Simulation summary

crystal  system  method  remark  result
gaseous NbF4(NHtBu)  name: (tert-butylamido)tetrafluoroniobium  G0W0@ωB97X-D3(BJ)//ωB97X-D3(BJ)  not checked against measurements  binding energy of occupied level 13 (counted from the highest, with levels of like energy grouped) 15.5 eV; binding energy of occupied level 14 (counted from the highest, with levels of like energy grouped) 15.7 eV; binding energy of occupied level 15 (counted from the highest, with levels of like energy grouped) 15.9 eV; binding energy of occupied level 16 (counted from the highest, with levels of like energy grouped) 16.2 eV; binding energy of occupied level 17 (counted from the highest, with levels of like energy grouped) 16.3 eV; binding energy of occupied level 18 (counted from the highest, with levels of like energy grouped) 16.6 eV
gaseous NbF4(NCO)  name: tetrafluoro(isocyanato)niobium  G0W0@ωB97X-D3(BJ)//ωB97X-D3(BJ)  not checked against measurements  binding energy of occupied level 13 (counted from the highest, with levels of like energy grouped) 19.1 eV; binding energy of occupied level 14 (counted from the highest, with levels of like energy grouped) 29.8 eV; binding energy of occupied level 15 (counted from the highest, with levels of like energy grouped) 35.3 eV; binding energy of occupied level 16 (counted from the highest, with levels of like energy grouped) 35.6 eV; binding energy of occupied level 17 (counted from the highest, with levels of like energy grouped) 36.7 eV